Calculated properties

Formula; Space group; Case; Method; Result
RbS2Th; No. 166; -; DFT (r2SCAN); "volumetric mass density 5.52 g/cm³; energy relative to competing phases 69 meV per atom; cohesive energy 5.06 eV per atom; density of states at the Fermi energy 0.75 per eV per atom"
N4WY4; No. 129; O in dilute solid solution; DFT (r2SCAN); "solution energy of O on the N site -7.17 eV; ΔH_sol(O on N site) at saturation -0.23 eV; relaxation volume of O on the N site -2.8 Å3"